crystal, symmetry, method, Voigt–Reuss–Hill shear modulus [GPa], Hill Young's modulus E_H [GPa], elastic stiffness coefficient c11 [GPa], elastic stiffness coefficient c12 [GPa], elastic stiffness coefficient c13 [GPa], elastic stiffness coefficient c33 [GPa]
Cd5S3Te2, R3m, PET-OMAD-S (machine-learned potential), 15.00, 40.87, 73.00, 38.47, 34.91, 83.13
rhombohedral ordered Mg0.4Zn0.6, R-3m, PET-OMat-S (machine-learned potential), 18.14, 48.31, 66.05, 40.44, 30.13, 99.59